Simulation summary

At the HSE06 level, ordered Sc2Si0.5Ge0.5S (space group I-4m2, #119) (lattice fixed to that of Y4SiGeS2) shows a density of states within about 0.2 eV of the Fermi level of 0.061 states/eV per atom.

According to GGA-PBEsol, intermetallic Co2NiAl3 (space group P4/mmm, #123) (lattice fixed to that of Co2PtAl3) has a lowest optical phonon at the zone centre (negative if imaginary) of 127.4 cm⁻¹.

According to GGA-PBEsol, B3 P2 Sb1 (space group Imm2, #44) (pressure: 2 GPa) has a volume of 13.2 Å³/atom.

According to r²SCAN+D3(BJ)-ATM, F4 K2 O2 W1 (space group C2/m, #12) (remark: doubtful) has an electron effective mass of 6.99 m_e.

According to GGA-PBEsol, ScTiMn4 (space group F-43m) has a density of states within about 0.2 eV of the Fermi level of 1.259 states/eV per atom, a spin polarisation near the Fermi level of 32.25 % and a largest spin moment on one atom of 0.428 μB.

At the r²SCAN+rVV10 level, Re1 Se2 Te2 W1 (space group P3m1, #156) shows a density of 9.382 g/cm³, a mean distance to the nearest neighbour of 2.590 Å, a lattice constant a of 3.446 Å, a lattice constant c of 13.48 Å and a mean distance from the Re site to its 6 nearest neighbours of 2.604 Å.

At the r²SCAN level, the sodium yttrium ruthenium hydride NaYRuH6 (space group F-43m, #216) (biaxially strained by -0.8% in the (111) plane) shows a volume of 9.4 Å³/atom.

According to r²SCAN, Mg4Se3Te (space group Cm) has a volume of 28.0 Å³/atom.

At the PET-OMat-S (machine-learned potential) level, intermetallic Ti2Au3Ag (space group P4mm, #99) shows a bulk modulus of 139 GPa.

According to r²SCAN, wurtzite boron phosphide (+1.6% axial strain in the [11-20] direction) has a mean transverse strain of -0.132 %.

According to PBEsol+D3(BJ), intermetallic Cu3Zn2Al (space group Cmmm, #65) (remark: doubtful: it includes the strain energy of another functional's geometry) has a formation energy of -0.16 eV/atom.

According to AM05, Sr2Ge (distrontium germanide) (space group Fm-3m, #225) (-1.5% axial strain along [111] at fixed cross-section) has an energy relative to the unstrained cell of 1.205 meV/atom and a uniaxial stress, positive in tension of -0.702 GPa.

At the GGA-PBEsol level, Ag3 S1 Se3 Ta1 (space group R3m, #160) shows a lowest optical phonon at the zone centre (negative if imaginary) of 42.29 cm⁻¹, a mean electronic relative permittivity of 5.612, a long-wavelength refractive index (mean over directions) of 2.369 and a birefringence (extraordinary less ordinary index) of 0.029.

According to RS-DDH, the yttrium scandium indium nitride Y2Sc2InN5 (space group Immm, #71) has a theoretical band gap of 1.45 eV.

According to GGA-PBEsol, the zinc cobalt nitride Zn3CoN (space group P4/mmm, #123) has a magnetic moment of 0.12 μB/atom.

According to PET-OMat-S (machine-learned potential), Al4BAs3Bi2 (space group R3m) has an elastic constant C44 of 24.90 GPa, a Poisson's ratio (Hill average) of 0.311, a longitudinal speed of sound in a polycrystal of 4.109 km/s, a transverse speed of sound in a polycrystal of 2.154 km/s and an elastic Debye temperature of 244.5 K.

At the PET-OMat-S (machine-learned potential) level, the hafnium molybdenum tin sulfide HfMoSn2S8 (space group C2/m, #12) (biaxially strained by +1.5% in the (010) plane) shows a volume of 24.3 Å³/atom.

At the LDA level, Ta3NbAs4O4 (space group P1) shows a density of states within about 0.4 eV of the Fermi level of 0.412 states/eV per atom.

According to LDA, LaZrTaO6 (space group P-31c) has an electron effective mass of 1.81 m_e.

According to HSE06+D3(BJ), Sb4Se4ICl3 (space group Cm) has an electron effective mass of 0.27 m_e.

At the rev-vdW-DF2 level, TaTi2Ru (space group P4/mmm) shows a density of states within about 0.2 eV of the Fermi level of 0.914 states/eV per atom and a mean Fermi velocity of 3.966 10⁵ m/s.

According to r²SCAN+rVV10, SnMg3O4 (space group P-4m2) has a theoretical band gap of 0.15 eV.

At the GGA-PBEsol level, ordered In0.75Al0.25Sb (space group Pmm2, #25) shows a highest zone-centre vibration of the computed cell of 299.4 cm⁻¹.

According to HSE06, intermetallic Hf8Ir2AgAu (space group I4/mmm, #139) has a density of states within about 0.4 eV of the Fermi level of 0.408 states/eV per atom and a highest zone-centre vibration of the computed cell of 182.9 cm⁻¹.

According to rVV10, InGa5Te3Se3 (space group Cm) (+1% uniaxial strain along [010]) has an energy relative to the unstrained cell of 0.491 meV/atom and a uniaxial stress, positive in tension of 0.534 GPa.

At the r²SCAN+D3(BJ) level, Au1 C1 N1 O1 (space group Cmcm, #63) shows a lowest optical phonon at the zone centre (negative if imaginary) of 23.68 cm⁻¹.

According to GGA-PBEsol, the yttrium indium scandium oxide YIn2ScO6 (space group P1, #1) has a formation energy of -2.60 eV/atom.

According to HISS, intermetallic Nb3Co2Cu (space group P-3m1, #164) (-1% axial strain in the [11-20] direction) has a volume of 13.9 Å³/atom.

At the GGA-PBEsol level, Pd5PtCu2 (space group I4/mmm) shows a bulk modulus of 206 GPa.

At the GGA-PBEsol level, Cd1 S2 Se1 Zn2 (space group C222, #21) (biaxially strained by +1.5% in the (001) plane) shows an energy relative to the unstrained cell of 2.916 meV/atom and a mean in-plane stress, positive in tension of 1.556 GPa.

According to LDA, ordered GeS1.5Te0.5 (space group P3m1, #156) (lattice fixed to that of Hf2S3Te) has a density of states within about 0.2 eV of the Fermi level of 0.360 states/eV per atom.

At the r²SCAN level, Sn3Pb3S2Se4 (space group C2) (remark: doubtful: the cell and its end members may not have kept one structure) shows an energy of mixing from Pb3SSe2 and Sn3SSe2 in the Immm structure of 2.130 meV/atom.